First-principles data

Task: estimate the r²SCAN result for SrRh2Si in Pmmn, #59.
Answer: spectral width of the hyperbolic regime 0.00 eV and mean imaginary part of the interband dielectric function from 800 to 2500 nm 28